Formula  Space group  Theory  Absorption cross section per unit volume of a small sphere in water from 400 to 700 nm [μm²/μm³]  Absorption cross section per unit volume of a small sphere in water from 700 to 1350 nm [μm²/μm³]
BaSrRhP  Amm2, no. 38  r2SCAN+rVV10  16  2.6
BaRh6B4  P6/mmm  r²SCAN  20  6.0